DFT results

We ran PBEsol on orthorhombic Pb2S2SeSn (space group Imm2) ((001) plane strained biaxially by +3%, remaining dimensions unchanged) and found that its theoretical energy band gap is 0.00 eV.
When trigonal AgCl6CrCs2 (space group P-3m1) is calculated with HSE06, the theoretical energy band gap is 3.09 eV.
We ran revPBE on trigonal CoIr2 (space group P-3m1) and found that its theoretical energy band gap is 0.00 eV.
We ran PBEsol on rhombohedral C2N3Zr5 (space group R-3m) (in the unit cell of Ti5C2N3) and found that its theoretical energy band gap is 0.00 eV.